DFT results

Calculations on gaseous Cr(CO)2 (name: dicarbonylchromium) with ωB97X-D3(BJ) yield a q_Hirshfeld(Cr) of 0.29 e, a minimum Hirshfeld charge on a single CO ligand of -0.27 e, a most positive Hirshfeld fragment charge of any coordinated CO of -0.02 e, a Hirshfeld ρs(Cr) of 4.07, a minimum Hirshfeld spin population on a single CO ligand of -0.40 and a highest spin population of a single coordinated CO from Hirshfeld analysis of 0.34. Calculations on gaseous CrBr2 (name: chromium dibromide) with ωB97X-D3(BJ) yield a q_Hirshfeld(Cr) of 0.53 e, a Hirshfeld atomic charge of each Br of -0.27 e, a Hirshfeld ρs(Cr) of 3.92 and an unpaired spin population on each bromine from Hirshfeld analysis of 0.04.